HSE06 ΔSCF on r²SCAN+rVV10 geometries run on bare GaN(10-10), surface Ga atom (bonded to 3 N, and to O of the adsorbate; level with the adsorbate-free surface's top heavy atom) beside intact adsorbed AlMe2(OiPr), coverage 1.01 per nm² (remark: its lab check passed, but had no case like this; its calibration, in a metal, may not carry over; at best metastable, as a reacted form is lower) finished: EB(Ga 2p3/2) (adsorbate-free surface E_vac = 0, calibrated to one experimental line) = 1121.72 eV
r²SCAN ΔSCF on r²SCAN+rVV10 geometries run on adsorbate-free β-Ga2O3(010), surface Ga atom (bonded to 5 O; 1.7 Å below the adsorbate-free surface's top heavy atom) beside reacted AlMe2Cl (split into CH3AlCl (on Ga and O) and CH3 (on Ga)), adsorbed at an areal density of 0.73/nm² (remark: its lab check passed, but had no case like this; the surface is metastable, as it has a lower form; its calibration, in a metal, may not carry over; other products may be lower) finished: EB(Ga 2p3/2) (adsorbate-free surface E_vac = 0, calibrated to one experimental line) = 1123.59 eV